Calculated properties

crystal & symmetry & system & functional & remark & result \\
\hline
bare tungsten(110) & - & MoCl5 adsorbed on a full inhibitor layer of dichlorodimethylsilane (bound by SiMe2Cl2 → SiC2H6* + 2 Cl*; 2.0 per nm²), simulation cell cross-section 1.48 nm² & transition-state theory on rev-vdW-DF2//r2SCAN+rVV10 & not checked against measurements; the inhibitors move aside, over an unknown barrier; with estimated vibrations & Arrhenius parameter Ea of molecular desorption at 400 °C 2.08 eV; log10 of the rate coefficient for molecular desorption in s⁻¹ at 250 °C -1.4; log10 of the rate coefficient for molecular desorption in s⁻¹ at 400 °C 3.1; log10 of the rate coefficient for molecular desorption in s⁻¹ at 550 °C 5.9 \\
amorphous mixed oxide of indium, gallium and zinc in the atomic proportions 2:1:1 & - & O atom (bonded to 2 Ga and 2 Zn; 3.71 Å from the defect) at interstitial H (charge -1; as H on metal; nearest metals Zn at 1.7 Å, Zn at 1.8 Å, In at 2.1 Å, In at 3.1 Å and In at 3.3 Å) & HSE06 on r2SCAN geometries & such values missed their lab check; a learned potential made the glass; usually not the lowest form at this charge; the sign means little, as η is near 1 & ¹⁷O quadrupole coupling constant (C_Q) -2.79 MHz \\
a-InGaZnO₄ at a low density of 4.75 g/cm³ & - & O atom (bonded to 1 In, 1 Ga and 1 Zn; 3.91 Å from the defect) at interstitial H (charge +1; as a hydroxyl; nearest metals Zn at 2.4 Å, Ga at 2.5 Å, Zn at 2.7 Å, Zn at 3.3 Å and Zn at 3.3 Å) & HSE06 on r2SCAN geometries & such values missed their lab check; a learned potential made the glass; includes a lasting rearrangement of the glass & ¹⁷O quadrupole coupling constant (C_Q) 6.38 MHz \\
bare ruthenium(0001) & - & reaction Ru(dmpd)2 → C14H21Ru* + H* (by C-H scission; Ru(dmpd)2 = bis(2,4-dimethylpentadienyl)ruthenium) at a full inhibitor layer of (dimethylamino)trimethylsilane (bound by SiMe3(NMe2) → SiC5H14N* + ½ H2; 1.9 per nm²), less one molecule per cell,, simulation cell cross-section 1.57 nm² & r2SCAN+rVV10 & not checked against measurements; the inhibitors move aside, over an unknown barrier & ΔETS (vs. separated reactants) -2.09 eV; activation energy Ea referenced to the adsorbed state 0.07 eV; ΔETS, inhibited minus uninhibited surface, each at its best site 1.56 eV; reaction energy to the adsorbed products, relative to the separated reactants -2.74 eV \\
4-atom Cu cluster on bare bixbyite In2O3(111) & - & adsorbed without reacting with the surface & DFT (PBEsol) & the same calculation in r2SCAN+rVV10 missed its lab check & energy of the heaped or upright form less the flat-lying form -0.28 eV \\
Hf₀.₅Zr₀.₅O₂, tetragonal, S.G. P42/nmc, 6.25% of cation sites occupied by Ti & - & epitaxially strained to the (111) plane of the polar phase at +2% biaxial strain, in its own lowest-energy orientation, single Hf₁₅Zr₁₅Ti₂O₆₄ SQS & r2SCAN+rVV10 & the tetragonal cell is distorted, and is tetragonal only on average & cell volume normalised by the number of cation sites 33.68 Å3; σ∥ (mean in-plane stress, tensile positive) 1.4 GPa \\
LaF3(0001) & - & ligand transfer F* + AlCl(CH3)2 → CH3* + AlFCl(CH3), which hands CH3 to a top La atom (originally bonded to 9 F), 1.33 nm² cell & r2SCAN+rVV10 & this method missed its lab check on barriers; a higher saddle may lie on the way; a lower path may exist & activation energy Ea, referenced to the adsorbed state 2.21 eV; apparent activation barrier relative to the separated reactants 0.27 eV; reverse reaction barrier with an intermediate as the initial state 0.26 eV; effective barrier including desorption, defined as the largest rise from any state to a later state 2.97 eV \\
substitutional Sc on the Al site at the 180° domain wall lying in the (10-10) plane of wurtzite AlN & - & zigzag IDB*, εxx = εyy = +4% with z along the polar axis, charge q = 0, 1 defect per 94 Å² of domain wall, wall displaced as a flat plane & r2SCAN on r2SCAN+rVV10 geometries & not checked against measurements & domain-wall step barrier through the defect, easier direction 1.913 eV; barrier to the wall stepping through the defect in the less favorable direction 2.091 eV; ΔE_barrier for the DW to pass the defect, overall, easier direction 2.198 eV; overall migration barrier of the domain wall past the defect in the harder direction 2.204 eV; domain-wall motion barrier without the defect, for the same wall area 2.039 eV \\
m-HfO₂(-111) fluorinated to 18.3 F per nm² & - & reaction Hf(dmae)* + 3 F* → Hf vacancy + HfF3(dmae)(g) (dmae = 2-dimethylaminoethoxide) at a top Hf atom (originally bonded to already come out onto the surface, 6.3 Å from its site, and has 6 F), reconstructed surface, 1.31 nm² cell & HSE06-D3(BJ)//r2SCAN+rVV10 & not checked against measurements; the surface has many rebuilt forms, and lower ones may exist; the surface is metastable, as it has a lower form & desorption energy (E_des) of the etch product 3.06 eV \\
Si-O bond breaking by F⁻(aq) in SiO₂ modeled as a Si(OH)₂F-OSi(OH)₃ cluster & - & plus 3 explicit H2O, etchant conc. 1 M, proceeding associatively & DLPNO-CCSD(T)/CBS//B3LYP-D4 plus ωB97M-V/SMD solvation & this method missed its lab check & Gibbs free energy of the reactant complex relative to the separated reactants at 25 °C -2.9 kJ mol⁻¹; ΔG_TS1 relative to the sum of the isolated reactants (Si–F bond making, T = 25 °C) 14.7 kJ mol⁻¹; free energy of the adduct intermediate relative to the isolated reactants at 25 °C -9.4 kJ mol⁻¹; Gibbs energy of the Si–O cleavage transition state (TS2) at 25 °C measured from the reactants at infinite separation 56.1 kJ mol⁻¹; ΔG of the product complex vs. separated reactants (25 °C) 1.1 kJ mol⁻¹ \\
Rh (metallic rhodium) & Fm-3m, #225 & freestanding [111]-oriented nanowire, 0.8 nm in diameter,, 24-atom repeat unit, axial transport at 300 K & PBEsol on rescaled r2SCAN geometries & not checked against measurements & G_ball 5.09 G₀; area-specific ballistic conductance G_bal/A 0.796 ×10¹⁵ S/m²; ballistic conductance per unit area relative to bulk 0.358; bulk-normalized conductivity (CRTA, same τ as bulk) 0.0991; majority-spin ballistic conductance fraction G_maj/(G_maj + G_min) 61 % \\
o-ZrO₂ (Pca2₁, polar) & - & (001) film, +3% biaxial strain, homogeneous switching with exchange of the polar and spacer layers & DFT (PBEsol) & the same calculation in r2SCAN+rVV10 missed its lab check; real films switch at far lower fields & forward intrinsic coercive field (maximum-slope estimate from the switching path) 34.2 MV/cm; intrinsic coercive field from the maximum slope of the switching path, backward 31.1 MV/cm \\
gaseous InHBr & - & name: bromohydridoindium & binary-encounter-Bethe (BEB) theory on Hartree-Fock orbitals with an ωB97M-V threshold & not checked against measurements & total EI cross section (10 eV) 0.260 Å²; total EI cross section (12 eV) 0.885 Å²; total EI cross section (15 eV) 2.43 Å²; total EI cross section (20 eV) 4.63 Å²; total EI cross section (30 eV) 6.96 Å²; total EI cross section (50 eV) 8.63 Å² \\
added Pd atom in a-W₂N & - & largest interstitial voids as initial sites, relaxed, arithmetic mean over sites & RPBE on r2SCAN geometries & the same calculation in r2SCAN missed its lab check; a learned potential made the glass; single hops understate the barrier to diffusion & Em of the easiest single hop 1.66 eV; solution energy at the transition state of the lowest-barrier hop (bulk Pd reference) 2.11 eV \\
amorphous SiO₂ with 4.1 OH/nm² & - & tricarbonyl(trimethylenemethane)ruthenium adsorbed on a full inhibitor layer of pivalic acid (bound by tBuCOOH + OH* → C5H9O2* + H2O; 2.8 per nm²), simulation cell cross-section 1.45 nm² & transition-state theory on r2SCAN+rVV10 & not checked against measurements; one patch of a glass that a learned potential made; the slab has a lower form; with estimated vibrations & Arrhenius parameter Ea of molecular desorption at 250 °C 0.52 eV; log10 of the pre-exponential for desorption of the adsorbed molecule without reaction, in s⁻¹, at 250 °C 17.6; log10 of the rate coefficient for molecular desorption in s⁻¹ at 150 °C 11.3; log10 of the rate coefficient for molecular desorption in s⁻¹ at 250 °C 12.5 \\
Ge (Fd-3m) with Al on 0.781% of the Ge sites (3.4×10²⁰ cm⁻³) & - & periodic array of neutral dopants, at the undoped r2SCAN lattice, no spin-orbit coupling, conduction band edge taken at L & TASK on r2SCAN geometries & not checked against measurements & number of mobile holes per impurity atom 1 \\